Simulation summary

Calculations on a neutral Pb vacancy in Pb2SnSe2Te [P-3m1] (24-atom cell) with r²SCAN yield a calculated max. energy gap near EF of 0.277 eV and a calculated gap between the highest occupied and lowest unoccupied levels of 0.277 eV.